Simulation summary

## Ca₂ScWO₆ in C2/m
PBEsol results
enthalpy of formation: -3.0 eV/atom

## tau-MnAl in P4/mmm, (110)-plane biaxial strain: -1.6%
r2SCAN results
DOS within ~0.2 eV of EF: 0.499 states/eV per atom
⟨vF⟩: 5.387 10⁵ m/s
electron spin polarization in an energy window around EF: -44.74 %
largest single-site spin moment (m_max): 2.819 μ_B
strain energy per atom: 4.341 meV/atom
direction-averaged in-plane stress σip (positive for tension): -3.337 GPa
experiment: unstrained MnAl (τ, P4/mmm): ordered moment = 1.94 μB (for Mn)

## Ge₁₁C in P3m1
r2SCAN results
enthalpy of formation: 0.3 eV/atom

## Sr2ThLi2S5 in C2/m
r2SCAN results
remark: without LO-TO splitting
maximum zone-center phonon frequency (no LO-TO splitting): 399 cm-1